{"compound": "protolytic elimination of HBr from Ti(CH3O)2Br2 + CH3OH to form Ti(CH3O)3Br in the gas phase", "method": "ωB97X-D3(BJ)", "r(Ti–O) for the bond formed in the first product [Å]": 1.77, "Mayer's bond order for the new titanium-oxygen bond in the first-listed product": 1.05, "Hirshfeld partial charge on the Ti atom of the first product [e]": 0.58, "length of the newly formed H–Br bond in the second product [Å]": 1.42, "Mayer bond index for the H-Br bond formed in the second product": 0.99}
{"compound": "second transition state in the aqueous cleavage of the Ti-O bond of Ti(OH)3-OSi(OH)3 (a cluster model of a silicate of Ti) by H2O2 (keeping its O-O bond)", "system": "3 further explicit waters, etchant at 1 mol/L, a path on which the metal first binds the new group; at this point: H transfer", "method": "B3LYP-D4/C-PCM", "length of the Ti–O bond to the leaving group [Å]": 1.837, "magnitude of the imaginary vibrational frequency [cm⁻¹]": 100}